First-principles data

HSE06 predicts that Mn₃Ba₂As₂O₂ [I-4m2, No. 119] has a maximum spin magnetic moment on a single atom of 4.398 Bohr magnetons.
r2SCAN gives ordered MgS₀.₈Te₀.₂ [I-4m2, No. 119] (+2% biaxial strain in the (001) plane) a unit-cell parameter a of 4.223 angstrom, a lattice parameter c of 27.80 angstrom, a ρ_calc of 2.527 g/cc, an average nearest-neighbor distance of 2.506 angstrom, a minimum distance from S to its nearest neighbors of 2.474 angstrom and a d_max from S to its first coordination shell of 2.491 angstrom.
HISS+SOC predicts that Ga₂Rh₃Ca [P6/mmm, No. 191] (on the lattice of LaRh3Ga2) has a theoretical band gap of 0.00 eV.
PET-OMAD-S (machine-learned potential) gives GaAl₂AsP₂ [I-4m2, No. 119] an average volume per atom of 21.1 Å3/atom.
r2SCAN predicts that Ga₂Mg₆N [Fm-3m, No. 225] has a bulk elastic modulus of 61 GPa.
HSE06+BSE predicts that InSbO₃ [R3m, No. 160] (at 4.5 GPa) has a binding energy of the first direct exciton of 0.449 eV, an energy of the lowest optically active exciton of 4.694 eV and an index of refraction n at a wavelength of 589 nm accounting for electron-hole attraction of 2.227.
PBEsol predicts that CoFePt2 [I-4m2] (remark: not the ground state) has a formation energy of -0.04 eV/atom.
DD-PBE0 predicts that GaPt₂Zr₂Sb [I-42d, No. 122] (+2.4% uniaxial strain along [110], other dimensions held) has a theoretical band gap of 1.18 eV.
SCAN gives CsIBr₂ [P6₃/mmc, No. 194] an average volume per atom of 60.9 Å3/atom.
LDA predicts that Co3Pt6NiPd2 [P-1] has a density of states N(E) averaged over approximately EF ± 0.4 eV of 1.331 states/eV per atom, a spin polarization near EF of -51.54 % and a maximum spin magnetic moment on a single atom of 1.915 Bohr magnetons.
r2SCAN gives La₃KCs₂Se₆ [C2/m, No. 12] a formation energy of -2.09 eV/atom.
HSE06 predicts that BaNa₄Sb₂ [R-3m, No. 166] (on the lattice of Na4BaAs2) (remark: without LO-TO splitting) has a highest optical phonon frequency at Γ of 249 1/cm.